## AlMo2N6W3 (Cm, No. 8), neutral nitrogen vacancy defect (Vac_N) (next to 1 Al, 1 Mo and 4 W), 36-atom simulation cell, with respect to the elemental phases
MACE-MPA-0 (machine-learned potential) results
formation energy E_f: 1.43 eV

## AsGa3PSb (P3m1, No. 156), neutral interstitial copper atom (Cu_i), 24-atom simulation cell, with respect to the elemental phases
SevenNet-0 (machine-learned potential) results
formation energy E_f: 0.89 eV

## silicon disulfide (P4_2/nmc, No. 137), two-dimensional crystal, 2 ML
RPBE+D3 results
computed E_g: 1.65 eV

## GeHfO8SnZr (I-4, No. 82), aluminum on the tin site (Al_Sn), site fraction 1/4
PBEsol results
total magnetic moment per cell: 1 μ_B
largest on-site spin moment: 0.096 μ_B

## GeO8Si3 (P1, No. 1)
PBE results
a-axis length: 5.007 Å
b-axis length: 7.146 Å
cell parameter along the c axis: 7.250 Å

## NiPtSi2 (P4mm, No. 99), (110) surface plane, 4.6 Å thick film
revPBE results
remark: doubtful: it includes the strain energy of another functional's geometry
specific surface energy: 0.71 J/m2

## MoN3TaW (P3m1, No. 156), neutral tantalum vacancy defect (Vac_Ta), 24 atoms per supercell
TPSS results
N(E) within ~0.4 eV of E_F: 0.351 states/eV per atom

## BiSbSnTe4 (R3m, No. 160), neutral antimony vacancy defect (Vac_Sb), 28 atoms per supercell
rev-vdW-DF2 results
average outward displacement of the defect's nearest neighbors: -0.010 Å
maximum host-atom displacement Δr_max: 0.203 Å